First-principles data

Formula & Symmetry & Theory & E$_f$ [eV/atom] \\
\hline
KNa$_2$S & P$\bar{3}$m1 & r2SCAN & -0.88 \\
NbPd$_2$ & Immm & r2SCAN+rVV10 & -0.44 \\